rhombohedral Mg3Al2Se6 [R3] was studied in BLYP, where its harmonic average of the effective mass of holes over crystal directions equals 1.643 m_0. cubic Ba3SrO4 [Pm-3m] ([110], [001] shear strain component = +4.5%) was studied in PBEsol, where its energy difference ΔE with respect to the unstrained lattice equals 4.745 meV per atom and its shear stress component equals 1.703 GPa. trigonal Sn2Cd4SeTe5 [P3m1] was studied in rev-vdW-DF2 (remark: doubtful), where its density of states N(E) averaged over approximately EF ± 0.4 eV equals 0.317 states/eV per atom. Within MACE-MPA-0 (machine-learned potential), orthorhombic LaMg [Cmcm] (remark: doubtful: it relaxed to a cell whose proportions differ from the given one's by over 8%; without LO-TO splitting) is found to have an ω_max(Γ) of 226 1/cm. trigonal Ga3BN3As [P3m1] was studied in HSE06, where its formation energy from the elements equals -0.1 eV per atom. Within MVS, rhombohedral CdInPSe [R3m] is found to have an electron effective mass m* of 0.13 m_0. SnSi4 [Imm2] was studied in PBEsol, where its V/N equals 22 Å^3/atom. tetragonal Y2ScMg [P4mm] was studied in r2SCAN, where its resistivity–mean free path product in the basal plane equals 17.94 10⁻¹⁶ Ω m² and its c-axis resistivity–mean free path product equals 19.92 10⁻¹⁶ Ω m². orthorhombic SrYCuSe3 [Cmcm] was studied in HSE06, where its theoretical lowest direct bandgap equals 2.187 eV. InGaAs2 [Pmn21] was studied in PET-MAD-S 1.6 (machine-learned potential), where its V/N equals 26 Å^3/atom. Measurements on KZnF3 (Pm-3m) find a longitudinal speed of sound of 5.733 km/s (cubic perovskite, 295 K, isotropic Hill average of measured single-crystal elastic constants, ultrasonic pulse), a transverse speed of sound of 3.121 km/s (cubic perovskite, 295 K, isotropic Hill average of measured single-crystal elastic constants, ultrasonic pulse) and a Debye temperature of 437.3 K (perovskite, 295 K, from elastic constants, Hill average of measured single-crystal constants, ultrasonic pulse). perovskite potassium zinc fluoride [Pm-3m] was studied in PBEsol, where its polycrystalline longitudinal sound velocity equals 5.673 km/s, its isotropic aggregate VS equals 3.011 km/s and its elastic-constant Debye temperature TD equals 423.1 K. Within HSE06, tetragonal ScZrSi2P2 [P4mm] (fixed ScZrSi2As2 cell) (remark: doubtful) is found to have a density of states N(E) averaged over approximately EF ± 0.2 eV of 0.365 states/eV per atom. tetragonal Ga2PN [P4/mmm] (ε_biax = -2.4% in the (001) plane) was studied in PET-OMAD-S (machine-learned potential) (remark: without LO-TO splitting), where its ω_max(Γ) equals 376 1/cm. monoclinic Zr2NiGe [P21/m] was studied in AM05 (remark: doubtful: it includes the strain energy of another functional's geometry), where its formation energy from the elements equals -0.7 eV per atom. tetragonal SnGeO4 [I-4m2] ((001) biaxial strain, ε∥ = +2%, ε⊥ = 0) was studied in r2SCAN0, where its theoretical E_gap equals 4.0 eV. Ag2CaCl4 [C2/m] was studied in MACE-MPA-0 (machine-learned potential), where its compression modulus equals 17 GPa.